First-principles data

Pd replacing Mo in 2H-MoSe₂ (atoms exchanged with reservoirs of the pure elements) was studied in r2SCAN+rVV10 with HSE06 band edges (remark: not checked against measurements), where its defect formation energy at mid-gap equals 4.04 eV and its equilibrium charge state for a mid-gap Fermi level equals -1 e.